Calculations on hydrogen in an interstitial position (H_{i}) in alpha-gallium(III) nitride (charge 0, spin 1/2, about C3v symmetry, nucleus: Ga with 4 N at 1.94 to 1.96 Å, 3.8 Å from the atom with the most spin, mean of 3 alike) with PBEsol on HSE06 geometries (remark: this charge is never the stable one; rough, as it's sensitive to the k-mesh; the isotropic part lacks core polarization) yield a gallium-69 contact hyperfine constant of 18.5 MHz and a dipolar hyperfine coupling T(⁶⁹Ga) (A∥ = A_iso + 2T) of 1.14 MHz.
Calculations on manganese replacing gallium (Mn_{Ga}) in monoclinic gallia (charge +1, spin 3/2, on the Ga site with 6 O at a mean 2.00 Å, about Cs symmetry, nucleus: Ga with 4 O at 1.82 to 1.89 Å, 3.31 Å from the atom with the most spin) with PBEsol on HSE06 geometries (remark: the isotropic part lacks core polarization) yield a gallium-69 contact hyperfine constant of 8.75 MHz and a dipolar hyperfine coupling T(⁶⁹Ga) (A∥ = A_iso + 2T) of 0.95 MHz.